Calculated properties

vdW-DF2 gives the BH$_3$ adsorption complex on clean Rh(111) (coverage 1.01 per nm², intact) (remark: the same calculation in r2SCAN+rVV10 missed its lab check; counts from the monomer, though the vapour can be largely dimers) an adsorption energy, negative when adsorption is favourable of -1.51 eV.